Computed values

HSE run on Ba8ScRh7F40 in P-1, no. 2 finished: calculated energy band gap = 2.69 eV
r²SCAN run on Ho5Tl3 in P6_3/mcm, no. 193, (0001) surface finished: WF = 3.10 eV
r2SCAN+U run on Ni5GeO4(BO3)2 in Pnma, no. 62 finished: largest local moment = 1.70 μ_B, magnetization = 0.00 T, energy advantage of parallel spin alignment over the best alternative arrangement = -18 meV per magnetic atom
HSE run on La24GaAl7O48 in Cm finished: magnetization M = 0.00 μB/atom
r2SCANh run on Ga15AlN16 in Im-3m, no. 229 finished: calculated energy gap including spin-orbit interaction = 2.04 eV, ρ_calc = 7.30 g/cm^3, E_hull (compound itself excluded from the hull) = 464 meV atom⁻¹
r²SCAN run on Mn3O4 in I4_1/amd, no. 141, (001) surface (remark: may be polar) finished: γ_surf = 1.06 J m⁻²
BEEF-vdW, on RPBE's structures run on CoIn3 in P4_2/mnm, no. 136, (111) surface finished: BEEF-vdW hydrogen adsorption energy E_ads = -0.17 eV, BEEF-vdW-computed energy of adsorption for OH = -0.30 eV, hydrogen adsorption energy minus OH adsorption energy calculated with the BEEF-vdW functional = 0.13 eV
r²SCAN run on Sr2AgGe3 in Fmmm, no. 69, (011) surface finished: γ_surf = 0.84 J m⁻²
r²SCAN run on Sc16HfCo24Ir7 in C2/m, no. 12, (100) surface finished: γ_surf = 2.02 J m⁻²
RPBE run on Pt3Te2 in R32, no. 155, (10-11) surface finished: RPBE adsorption energy of OH = 0.91 eV, RPBE adsorption energy of OOH = 4.01 eV, difference in adsorption energies ΔΔE_ads(OH − OOH) at the RPBE level = -3.103 eV
r²SCAN run on BaSrTi2O6 in I4mm, no. 107, (001) surface, another cut (remark: may be polar) finished: γ_surf = 1.32 J m⁻²
r²SCAN run on Dy2Fe12Al5 in R3m, no. 160 finished: average volume per atom = 14.4 Å3/atom
r2SCAN+rVV10 run on CsTbS2 in P6_3/mmc, no. 194 (remark: 4f moments left out) finished: magnetization M = 0.00 μB/atom
RPA on RPBE's orbitals, for r2SCAN's lowest face run on Hf2S in P6_3/mmc, no. 194 finished: surface energy in the random phase approximation = 1.63 J m⁻²
GGA-PBEsol run on ZrAl2Ge in I4/mmm, no. 139, (112) surface finished: γ_surf = 1.21 J m⁻²
r²SCAN run on Pb2Y2O7 in Fd-3m, no. 227 finished: shear modulus μ = 79 GPa, modulus of elasticity = 202 GPa
r²SCAN run on CsCdInTe3 in Cmcm finished: shear modulus μ = 10 GPa, modulus of elasticity = 26 GPa
band alignment in G0W0 (on r2SCAN's bands) run on Ge2SiSe6 in C2/c, (10-1) surface (remark: about 0.4 eV less on a face of like energy) finished: G0W0 ionization potential = 7.12 eV, electron affinity from one-shot GW = 4.56 eV, G₀W₀ VBO for holes coming from rutile TiO2 = -1.05 eV, lowest carrier injection barrier from rutile-phase TiO2 in one-shot GW = -1.05 eV
r²SCAN run on Sc3Zr5N8 in R-3m, no. 166 finished: ΔE_f = -2.06 eV/atom
HSE run on Cs2ZnSnTe4 in I-42m finished: calculated smallest direct gap = 2.11 eV, calculated energy gap including spin-orbit interaction = 1.34 eV
r²SCAN run on Y2NiGaSn5 in Amm2, no. 38, (111) surface, no spin finished: γ_surf = 0.90 J m⁻²
r²SCAN run on Ba3InN in P4/mbm, no. 127 finished: magnetization M = 0.00 μB/atom
r2SCAN+rVV10 run on LaMg3Ir in P2_1/m, no. 11 finished: magnetization M = 0.00 μB/atom
r²SCAN run on NdCr2B6 in Immm, no. 71 (remark: 4f moments left out) finished: largest local moment = 1.13 μ_B, magnetization = 0.00 T, magnitude of the spin polarisation of the Fermi-level density of states = 0.00 %, energy advantage of parallel spin alignment over the best alternative arrangement = -36 meV per magnetic atom
r²SCAN run on Y2S in P4/nmm, no. 129 finished: ρ_calc = 4.49 g/cm^3, E_hull (compound itself excluded from the hull) = 11 meV atom⁻¹, energy of cohesion = 5.24 eV/atom, density of states at the Fermi energy = 0.34 per eV per atom
r²SCAN run on La2IrSi3 in P6/mmm, no. 191 finished: magnetization M = 0.00 μB/atom
r²SCAN run on Ti2MnFe3 in P6_3/mmc, no. 194, (0001) surface finished: γ_surf = 2.36 J m⁻²
r²SCAN run on Zr3Cu4Ge2 in P-62m finished: shear modulus μ = 79 GPa, modulus of elasticity = 201 GPa
r2SCAN+rVV10 run on CsPrZnSe3 in Cmcm, no. 63, (011) surface finished: γ_surf = 0.48 J m⁻²
r²SCAN run on IrO2 in P4_2/mnm, no. 136, (110) surface finished: WF = 6.02 eV
r2SCAN+rVV10 run on RbWOBr4 in C2, no. 5 finished: ρ_calc = 5.20 g/cm^3, E_hull (compound itself excluded from the hull) = 1 meV atom⁻¹, energy of cohesion = 3.94 eV/atom
r²SCAN run on MgAu14In in Amm2 finished: ΔE_f = -0.10 eV/atom